{"compound": "interstitial H in amorphous In-Sn oxide (In:Sn = 5:1)", "method": "HISS", "remark": "a learned potential made the glass; not checked against measurements", "sample-to-sample standard deviation of the transition level ε(+1/-1) between the lowest-energy sites of the respective charge states, with only the hydride counted at q = -1 [eV]": 0.13}